DFT results

According to DFT-r2SCAN, Cu2GaS3 (Imm2) has an unscreened Drude plasma frequency ħω_p of 2.94 eV, a minimum unscreened plasma energy over polarizations of 2.53 eV, a lowest volume plasmon energy E_p of 1.69 eV, a transparency window width above the plasmon energy of 0.53 eV, a fraction of incident sunlight absorbed by an opaque specimen of 65 % and a luminous transmittance T_lum for a 10 nm thin film of 89 %. According to DFT-r2SCAN, HfAg5 (C2/m) has an unscreened Drude plasma frequency ħω_p of 4.76 eV, a minimum unscreened plasma energy over polarizations of 4.07 eV, a lowest volume plasmon energy E_p of 9.47 eV, a negative of the ratio of the real to the imaginary part of the permittivity at 633 nm of 0.01, a fraction of incident sunlight absorbed by an opaque specimen of 43 % and a luminous transmittance T_lum for a 10 nm thin film of 34 %.